a collision-limit estimate on CCSD(T)//PBE0-D3(BJ) run on gas-phase reaction V(NtBu)H3 → V(NtBu)H2 + H (remark: not checked against measurements) finished: upper limit of log10 k∞ (k∞ in s⁻¹) at 200 °C = -9.1, upper limit of log10 k∞ (k∞ in s⁻¹) at 300 °C = -4.5, upper limit of log10 k∞ (k∞ in s⁻¹) at 400 °C = -1.2
a collision-limit estimate on ωB97M(2)//PBE0-D3(BJ) run on gas-phase reaction CuCl(N2) → CuCl + N2 (remark: not checked against measurements) finished: upper limit of log10 k∞ (k∞ in s⁻¹) at 200 °C = 3.3, upper limit of log10 k∞ (k∞ in s⁻¹) at 300 °C = 5.7, upper limit of log10 k∞ (k∞ in s⁻¹) at 400 °C = 7.4
a collision-limit estimate on r²SCAN-D4//PBE0-D3(BJ) run on the gas-phase reaction BMe3(NHMe2) → BMe3 + HNMe2 (remark: not checked against measurements) finished: upper limit of log10 k∞ (k∞ in s⁻¹) at 200 °C = 11.8
a collision-limit estimate on r²SCAN-D4//PBE0-D3(BJ) run on gas-phase reaction [Ga(OEt)3]2 → 2 Ga(OEt)3 (remark: not checked against measurements) finished: upper limit of log10 k∞ (k∞ in s⁻¹) at 200 °C = -3.0, upper limit of log10 k∞ (k∞ in s⁻¹) at 300 °C = 0.9, upper limit of log10 k∞ (k∞ in s⁻¹) at 400 °C = 3.7